Calculated properties

r2SCAN+rVV10 predicts that Cr<sub>4</sub>GaInSc<sub>2</sub> in R-3m, No. 166 has a hole mass in the heaviest direction of 0.80 mₑ, a holes' distance to the next band at their edge of 0.00 eV, an electrons' least distance to the next band, among the states near their edge of 0.24 eV and a holes' least distance to the next band, among the states near their edge of 0.00 eV.

r2SCAN+rVV10 gives Cl<sub>4</sub>IRb in C2/c, No. 15 a hole mass in the heaviest direction of 4.65 mₑ, a holes' distance to the next band at their edge of 0.32 eV, an electrons' least distance to the next band, among the states near their edge of 0.02 eV, a holes' least distance to the next band, among the states near their edge of 0.04 eV, a distance from the electrons' edge to the other spin's of 0.00 eV and a distance from the holes' edge to the other spin's of 0.00 eV.